compound & symmetry & theory & result \\
\hline
Co5PtCu & I4mm & DFT-r2SCAN & density of states within about 0.2 eV of the Fermi level 0.725 states/eV per atom; spin polarisation near the Fermi level -59.65 %; largest spin moment on one atom 1.962 μB \\
B20 NiSi & P213 & DFT-PBEsol & density of states within about 0.2 eV of the Fermi level 0.332 states/eV per atom \\